{"compound": "Si(111), with one H on each top Si atom", "system": "etch step (*Si)3Si• + HBr(g) → (*Si)3SiBr + H(g) (the dangling bond taking Br from HBr), 1.15 nm² cell", "method": "HSE06-D3(BJ)//r2SCAN+rVV10", "remark": "this method missed its lab check on barriers; semilocal DFT tends to lower or remove radicals' barriers", "activation barrier (from the adsorbed state) [eV]": 0.57, "transition-state energy (relative to the separated reactants) [eV]": 0.27, "reverse barrier (from the adsorbed products) [eV]": 0.16, "overall barrier (largest rise from any state to a later one, desorption included) [eV]": 0.57}
{"compound": "a-Si3N4 with 4.3 NH2/nm² and 4.3 NH/nm²", "system": "reaction C6H4N3* + H* → benzotriazole at a full inhibitor layer of benzotriazole (bound by benzotriazole + NH2* → C6H4N3* + NH3; 3.4 per nm²), A = 1.16 nm² per cell", "method": "r2SCAN+rVV10", "remark": "this method missed its lab check on layers' densities and losses; its edge-sharing tetrahedra may be unusually reactive; one patch of a glass that a learned potential made; the products lie above the transition state; the saddle may be that of another motion; the slab has a lower form", "activation barrier [eV]": 3.16, "largest barrier from a minimum on the path itself [eV]": 3.33}
{"compound": "α-cristobalite SiO2(101) with 4.9 single silanols per nm²", "system": "etch step (*O)3GeF + HCl(g) → (*O)2GeClF + *OH (HCl breaking the Ge-O back bond; Ge in place of the reacting Si atom), 1.63 nm² cell", "method": "rev-vdW-DF2//r2SCAN+rVV10", "remark": "r2SCAN+rVV10 missed its lab check on barriers", "activation barrier (from the adsorbed state) [eV]": 0.78, "transition-state energy (relative to the separated reactants) [eV]": 0.52, "reverse barrier [eV]": 0.48, "overall barrier (largest rise from any state to a later one) [eV]": 0.78}
{"compound": "Si0.5Ge0.5(100)-2×1 capped with one H per dimer atom", "system": "etch step (*Ge)2(*SiH)GeH + H2O(g) → (*Ge)2GeH(OH) + *SiH2 (H2O breaking the Ge-Si dimer bond), surface area of 1.22 nm² per cell", "method": "HSE06-D3(BJ)//r2SCAN+rVV10", "remark": "r2SCAN+rVV10 missed its lab check on barriers; one random arrangement of the alloy", "activation barrier (from the adsorbed state) [eV]": 1.53, "transition-state energy (relative to the separated reactants) [eV]": 1.30, "reverse barrier [eV]": 1.30, "overall barrier (largest rise from any state to a later one) [eV]": 1.53}
{"compound": "W(110) clean surface", "system": "reaction SiH3* → SiH2* + H* (further dissociation; following SiH4 → SiH3* + H*; the grafted Si is bonded to three W of the surface), A = 1.13 nm² per surface cell", "method": "RPBE//r2SCAN+rVV10", "remark": "not checked against measurements", "activation barrier [eV]": 0.04, "reverse barrier [eV]": 0.40}
{"compound": "amorphous HfO2 film surface with an areal OH density of 6.7/nm²", "system": "reaction Ru(C6H6)(chd) → Ru(C6H6)* + chd (Ru(C6H6)(chd) = (benzene)(1,3-cyclohexadiene)ruthenium), A = 1.19 nm² per cell", "method": "r2SCAN+rVV10", "remark": "this method missed its lab check on barriers; a higher saddle may lie on the way; a lower path may exist; a structure isn't fully relaxed; crowded by its periodic images; one patch of a glass that a learned potential made; the saddle covers only part of the step; the saddle may be that of another motion", "activation barrier (from the adsorbed state) [eV]": 2.81, "transition-state energy (relative to the separated reactants) [eV]": 1.58}
{"compound": "Ge(100)-(2×1):H with one H per dimer atom", "system": "reaction Ge-H* + BCl3 → Ge-BCl2* + HCl, A = 1.28 nm² per cell", "method": "rev-vdW-DF2//r2SCAN+rVV10", "remark": "r2SCAN+rVV10 missed its lab check on barriers", "activation barrier (from the adsorbed state) [eV]": 1.29, "transition-state energy (relative to the separated reactants) [eV]": 1.01}
{"compound": "hydroxylated wurtzite ZnO(0001) (5.6 bridging OH nm⁻²)", "system": "reaction O-H* + SnBr4 → O-SnBr3* + HBr (first ligand exchange), A = 1.08 nm² per surface cell", "method": "r2SCAN+rVV10", "remark": "this method missed its lab check on barriers; a higher saddle may lie on the way; the polar slab has an unscreened field; the saddle covers only a later part of the step; the saddle may be that of another motion", "activation barrier (from the adsorbed state) [eV]": 2.29, "transition-state energy (relative to the separated reactants) [eV]": -0.69, "reverse barrier (from the adsorbed products) [eV]": 0.02, "overall barrier (largest rise from any state to a later one, desorption included) [eV]": 2.74}
{"compound": "bare Ag(111)", "system": "etch step NF3(g) → F (on 3 Ag) + NF2 (near the surface, with no covalent bond to it) (NF3 breaking its N-F bond), 1.15 nm² cell", "method": "rev-vdW-DF2//r2SCAN+rVV10", "remark": "not checked against measurements; a structure isn't fully relaxed; the path was followed in a higher electronic state", "activation barrier (from the adsorbed state) [eV]": 0.15, "transition-state energy (relative to the separated reactants) [eV]": 0.04, "reverse barrier [eV]": 0.94, "overall barrier (largest rise from any state to a later one) [eV]": 0.15}
{"compound": "native copper oxide modeled as Cu2O(100) with 5.6 bridging OH nm⁻²", "system": "reaction RuCpEt(CO)2 → Ru(C5H5)(CO)2* + Et* (RuCpEt(CO)2 = dicarbonyl(cyclopentadienyl)(ethyl)ruthenium), A = 1.43 nm² per cell", "method": "r2SCAN+rVV10", "remark": "this method missed its lab check on barriers; the saddle covers only part of the step", "activation barrier (from the adsorbed state) [eV]": 1.22, "transition-state energy (relative to the separated reactants) [eV]": 0.38}
{"compound": "bare Cu(111)", "system": "reaction SiMe3(NMe2) → SiMe3* + NMe2* (SiMe3(NMe2) = (dimethylamino)trimethylsilane), 0.88 nm² cell", "method": "rev-vdW-DF2//r2SCAN+rVV10", "remark": "r2SCAN+rVV10 missed its lab check on barriers", "activation barrier (from the adsorbed state) [eV]": 1.82, "transition-state energy (relative to the separated reactants) [eV]": 1.16}
{"compound": "clean Mo(110) surface", "system": "reaction NH3 → NH2* + H*, A = 1.12 nm² per cell", "method": "RPBE//r2SCAN+rVV10", "remark": "r2SCAN+rVV10 missed its lab check on barriers", "activation barrier (from the adsorbed state) [eV]": 0.92, "transition-state energy (relative to the separated reactants) [eV]": 0.26}